First-principles data

4H-SiC grown at T = 1900 °C with anion share 0.8 and doped with Al to 10^18 cm^-3; our DFT code (r²SCAN); log10 of the free hole concentration p in cm⁻³ 17.45; acceptor energy level 0.160 eV; log₁₀ of the concentration of compensating charges in cm⁻³ 12.69; supersaturation expressed as a chemical potential difference -1.66 eV
WS₂ containing 10^20.35 Ta atoms/cm³, grown at 900 °C and anion richness 0.85 (0 = anion-poor, 1 = anion-rich); our DFT code (r²SCAN); log10 of the free hole concentration p in cm⁻³ 20.35; supersaturation expressed as a chemical potential difference -0.214 eV
(Be, O)-codoped BAs (10^19.51 and 10^17 cm⁻³, respectively) grown at 800 °C and an anion share of 1; VASP (PBEsol with hybrid band edges); log10 of the free hole concentration p in cm⁻³ 19.51; log₁₀ of the concentration of compensating charges in cm⁻³ 12.47; supersaturation expressed as a chemical potential difference 2.67 eV
gallium-doped germanium grown at 900 °C with a dopant concentration of 10^19.23 cm⁻³; our DFT code (r²SCAN); log10 of the free hole concentration p in cm⁻³ 19.23; log₁₀ of the solubility C_sol in cm⁻³ 20.94